Calculated properties

Q: What does MACE-MPA-0 (machine-learned potential) give for gallium substituting for zinc in ilmenite-type ZnSnO₃ in R3̄ (sublattice concentration 1/8)?
A: The substitution energy is -0.5 eV.

Task: estimate the DFT (PBE) result for niobium substituting for tungsten in a sheet of WTe₂ (sublattice concentration 1/12) (remark: doubtful: it includes the strain energy of another functional's geometry).
Answer: substitution energy -1.4 eV

Task: estimate the r2SCAN meta-GGA result for hafnium substituting for titanium (site 4 of 4) in Ti₆TaVC₄ in Cm (sublattice concentration 1/12).
Answer: substitution energy 0.2 eV

Task: estimate the PET-OMat-S (machine-learned potential) result for W substituting for Nb in TaNbC2 in P-6m2 (1 in 9).
Answer: substitution energy -0.2 eV

Task: estimate the DFT (PBEsol) result for aluminum substituting for zinc in B3 ZnO (sublattice concentration 1/16) (remark: doubtful).
Answer: substitution energy -3.1 eV

Task: estimate the DFT (PBE) result for vanadium substituting for tungsten in WAl₄ in I4/m (sublattice concentration 1/5).
Answer: substitution energy -0.2 eV

Q: What does PBE+D3(BJ) give for bismuth substituting for molybdenum (site 2 of 3) in ordered W₀.₂₅Mo₀.₇₅Se₂ in Pmm2 (sublattice concentration 1/6)?
A: The substitution energy is 5.2 eV.

Task: estimate the DFT (PBEsol) result for sulfur substituting for antimony in ZnSnSb₂ in I4̄2d (sublattice concentration 1/16) (remark: doubtful).
Answer: substitution energy -0.4 eV

Task: estimate the rev-vdW-DF2 result for Br substituting for Te (next to 6 Ge) in Sc2Ge2Te5 in P-3m1 (1 in 20).
Answer: substitution energy 0.3 eV

Task: estimate the DFT (PBE) result for cobalt substituting for ruthenium in LaRu₂Al₂B in P4/mmm (sublattice concentration 1/8).
Answer: substitution energy 0.6 eV

Task: estimate the DFT (PBEsol) result for silicon substituting for arsenic (site 1 of 2) in Ga₂Al₂As₃Sb in C2 (sublattice concentration 1/12).
Answer: substitution energy 1.4 eV

Task: estimate the SevenNet-0 (machine-learned potential) result for arsenic substituting for tellurium in CdTe in Imm2 (+1% biaxial strain in the (110) plane, 1/16 doping).
Answer: substitution energy 0.9 eV

Task: estimate the DFT-LDA result for gallium substituting for germanium (next to 3 Ge and 1 Si) in Ge₂Si in Pmn2₁ (sublattice concentration 1/16) (remark: doubtful).
Answer: substitution energy 0.3 eV

Task: estimate the PET-OMat-S (machine-learned potential) result for Sn substituting for Bi in Ga2SbBi in I-42d (1 in 8).
Answer: substitution energy 0.0 eV

Q: What does DFT (PBEsol) give for O substituting for N (site 6 of 6) in Hf2ZrTa3N6 in P3m1 (1 in 24)?
A: The substitution energy is -0.7 eV.

Q: What does PW91 give for germanium substituting for antimony in CsHgSb in P6₃/mmc (sublattice concentration 1/8) (remark: doubtful: it includes the strain energy of another functional's geometry)?
A: The substitution energy is 1.1 eV.

Q: What does DFT (PBEsol) give for gallium substituting for aluminum (next to 8 Al and 4 W) in W₂CoAl₅ in P4/mmm (sublattice concentration 1/20)?
A: The substitution energy is 0.2 eV.

Q: What does r2SCAN+rVV10 give for arsenic substituting for selenium (site 3 of 4) in TaNbW₂Se₈ in Pmm2 (sublattice concentration 1/16) (remark: doubtful: it includes the strain energy of another functional's geometry)?
A: The substitution energy is 1.8 eV.

Task: estimate the PET-OMat-S (machine-learned potential) result for Sb substituting for Ge (next to 1 Pb and 3 Si) in PbSiGe2 in R3m (1 in 14).
Answer: substitution energy 0.2 eV

Task: estimate the SevenNet-l3i5 (machine-learned potential) result for yttrium substituting for hafnium in AgHf₂Sb₃ in P4̄m2 (sublattice concentration 1/8).
Answer: substitution energy -0.9 eV

Q: What does DFT (PBEsol) give for W substituting for Nb (next to 6 N) in TaNb2CN2 in P3m1 (1 in 8)?
A: The substitution energy is 1.1 eV.

Q: What does DFT (PBE) give for germanium substituting for phosphorus (site 2 of 3) in InGa₅P₃As₃ in Pm (sublattice concentration 1/6) (remark: doubtful: it includes the strain energy of another functional's geometry)?
A: The substitution energy is 1.3 eV.

Task: estimate the optB88-vdW result for carbon substituting for boron in alpha-MoB₂ in P6/mmm (sublattice concentration 1/16) (remark: doubtful: it includes the strain energy of another functional's geometry).
Answer: substitution energy 1.9 eV

Q: What does DFT (PBEsol) give for ytterbium substituting for titanium in TiO₂ in P6₂22 (sublattice concentration 1/9)?
A: The substitution energy is 3.7 eV.